Calculated properties

Compound & Space group & Method & Density ρ [g/cm3] & ⟨dNN⟩ [Å] & a [Å] & Cell length c [Å] & Mean distance between the tantalum site and the 6 closest atoms [Å] \\
\hline
LiTaTe2 & P63/mmc & HSE & 8.242 & 2.816 & 3.735 & 14.78 & 2.791 \\